With DFT (r2SCAN), we obtain for tetragonal FePd<sub>5</sub>Ag<sub>2</sub> (I4/mmm) a principal EFG component V<sub>zz</sub> at the Fe site of -1.57 ×10²¹ V/m², an asymmetry parameter of the electric field gradient at Fe of 0.00, a principal EFG component V<sub>zz</sub> at the Ag site of -0.63 ×10²¹ V/m² and an asymmetry parameter of the electric field gradient at Ag of 0.00.
With DFT (r2SCAN), we obtain for orthorhombic K<sub>2</sub>TcN<sub>3</sub> (Cmcm) a mean atoms-in-molecules (AIM) basin volume for K of 21.5 Å3, a mean atoms-in-molecules (AIM) basin volume for Tc of 12.9 Å3 and a mean atoms-in-molecules (AIM) basin volume for N of 21.0 Å3.
Calculations on tetragonal LaMgPdSi<sub>2</sub> (I-4m2) with DFT (r2SCAN) yield a calculated energy band gap of 0.00 eV.
Calculations on tetragonal Hf<sub>2</sub>TaRh (P4/mmm) with DFT (r2SCAN) yield an absorptive part of the interband relative permittivity at 3 eV of 13 and an absorptive part of the interband relative permittivity at 5 eV of 11.
Calculations on rhombohedral K<sub>4</sub>NaF<sub>6</sub> (R-3c) with hybrid DFT (HSE06) yield a calculated E<sub>g</sub> (one spin channel) of 9.06 eV.
Calculations on tetragonal NiRh<sub>4</sub>ZnIn<sub>2</sub> (P4/mmm) with DFT (r2SCAN) yield a perceptual lightness L* of 81, a CIELAB red-green coordinate a* of 1, a CIELAB b* (+ yellow, − blue) of 2 and a C*<sub>ab</sub> of 2.
Calculations on monoclinic TaOIBrCl (C2/m) with r2SCAN+rVV10 yield a principal EFG component V<sub>zz</sub> at the Ta site of -70.2 ×10²¹ V/m², an asymmetry parameter of the electric field gradient at Ta of 0.18, a size of the Ta NMR quadrupolar coupling C<sub>Q</sub> of 5382 MHz, a highest pure quadrupole resonance frequency of tantalum of 1149 MHz, a principal EFG component V<sub>zz</sub> at the O site of 0.60 ×10²¹ V/m² and an asymmetry parameter of the electric field gradient at O of 0.87.
Calculations on tetragonal TiFeCo<sub>6</sub> (P4/mmm) with DFT (r2SCAN) yield a bare plasma frequency ω<sub>pl</sub> of 4.34 eV, a square root of the mean-square Fermi velocity of 3.71 ×10⁵ m/s, an interconnect figure of merit ρλ of 11.0 ×10⁻¹⁶ Ω m², a lowest plasma frequency ω<sub>p</sub> of 4.11 eV, a maximum Drude plasma frequency of 4.77 eV and a ρ<sub>0λ</sub> along the best axis of 8.38 ×10⁻¹⁶ Ω m².
With DFT (r2SCAN), we obtain for CdAlNpO6 (P-31c) an Al–O nearest-neighbor distance of 1.91 Å, a Np–O nearest-neighbor distance of 2.02 Å and a Cd–O nearest-neighbor distance of 2.32 Å.
Calculations on lanthanum nickel platinum nitride (La2NiPtN) (P4/mmm) with DFT (r2SCAN) yield a formation enthalpy of -1.03 eV per atom.
Calculations on monoclinic NaAsTe<sub>2</sub> (C2) with r2SCAN+rVV10 shifted to the HSE06 gap yield a calculated onset energy in excess of the band gap E<sub>g</sub> of 0.31 eV, an absorption threshold for vertical transitions at α = 10 μm⁻¹ of 1.70 eV, a direct optical absorption coefficient α at λ = 589 nm of 40 per μm and an ideal solar cell efficiency for a 0.5 μm thick absorber with direct absorption only of 22.6 %.
Calculations on tetragonal Co<sub>2</sub>MoAl (P4/mmm) with DFT (r2SCAN) yield a DOS at the Fermi level of 0.32 per eV per atom.
With DFT (r2SCAN), we obtain for Dion–Jacobson layered perovskite CsBa<sub>2</sub>Ta<sub>3</sub>O<sub>10</sub> a m<sub>e</sub>* in the ab plane of 0.30 m₀.
Calculations on tetragonal Cu<sub>2</sub>AlGeS<sub>4</sub> (I-42m) with DFT (r2SCAN) yield an absorption cross section per particle volume (C<sub>abs</sub>/V) for a small sphere immersed in water, 400 to 700 nm of 7.8 μm²/μm³ and an absorption cross section per particle volume (C<sub>abs</sub>/V) for a small sphere immersed in water, 700 to 1350 nm of 5.4 μm²/μm³.
Calculations on rhombohedral Na<sub>4</sub>LiNp<sub>3</sub>N<sub>8</sub> (R-3m) with DFT (r2SCAN) yield a formation enthalpy of -0.87 eV per atom.
With r2SCAN+rVV10, we obtain for SrZnBi2 intermetallic (Pnma) a size of the Zn NMR quadrupolar coupling C<sub>Q</sub> of 4.28 MHz and a highest pure quadrupole resonance frequency of zinc of 1.27 MHz.
Calculations on monoclinic Y<sub>3</sub>Mg<sub>2</sub>Zn<sub>2</sub> (C2/m) with DFT (r2SCAN) yield a shear modulus of 26.5 GPa, an E-modulus of 67.8 GPa, a Poisson's ratio ν of 0.28, a mass per unit volume of 4.41 g/cm³, a bulk modulus of 51.3 GPa and a universal anisotropy index A^U of 0.96.
Calculations on C8H10N4Se2 (C2/c) with r2SCAN+rVV10 yield a mean atoms-in-molecules (AIM) basin volume for C of 9.5 Å3, a mean atoms-in-molecules (AIM) basin volume for H of 6.2 Å3, a mean atoms-in-molecules (AIM) basin volume for N of 13.4 Å3 and a mean atoms-in-molecules (AIM) basin volume for Se of 30.0 Å3.
With DFT (r2SCAN), we obtain for monoclinic Li<sub>3</sub>Ce<sub>2</sub>NpS<sub>6</sub> (C2/m) an average electron effective mass of 0.73 m₀.
With DFT (r2SCAN), we obtain for Y2Mg3 (P4/mmm) a nearest-neighbour spacing d(Mg–Mg) of 3.14 Å and an Y–Mg nearest-neighbor distance of 3.27 Å.
Calculations on triclinic Na<sub>2</sub>Pd(SO<sub>4</sub>)<sub>2</sub> (P-1) with DFT (r2SCAN) yield a mean net atomic charge of Na from Bader analysis of 0.91 e, a mean net atomic charge of Pd from Bader analysis of 1.02 e, a mean net atomic charge of S from Bader analysis of 4.05 e and a mean net atomic charge of O from Bader analysis of -1.37 e.
Calculations on monoclinic Mn<sub>3</sub>Te<sub>2</sub>Se<sub>2</sub> (C2/m) with DFT (r2SCAN) yield a bare plasma frequency ω<sub>pl</sub> of 1.96 eV, a square root of the mean-square Fermi velocity of 2.72 ×10⁵ m/s, an interconnect figure of merit ρλ of 40.9 ×10⁻¹⁶ Ω m², a lowest plasma frequency ω<sub>p</sub> of 1.37 eV, a maximum Drude plasma frequency of 2.26 eV and a ρ<sub>0λ</sub> along the best axis of 30.5 ×10⁻¹⁶ Ω m².
With DFT (r2SCAN), we obtain for trigonal V<sub>4</sub>Al<sub>2</sub>CN (P-3m1) an incompressibility of 190 GPa.
With DFT (r2SCAN), we obtain for cubic Yb<sub>2</sub>MgS<sub>4</sub> (Fd-3m) a mean atoms-in-molecules (AIM) basin volume for Yb of 14.3 Å3, a mean atoms-in-molecules (AIM) basin volume for Mg of 6.7 Å3 and a mean atoms-in-molecules (AIM) basin volume for S of 32.9 Å3.